We ran PBE on Sc2BSi2 (I4/mmm, No. 139) and found that its lowest q = 0 optical phonon frequency ν_opt (minus sign if imaginary) is -51.23 cm-1.
We ran PBEsol+D3(BJ) on zinc-blende AlP (F-43m) (+1.6% biaxial strain in the (001) plane) and found that its conduction-band effective mass is 0.33 m0.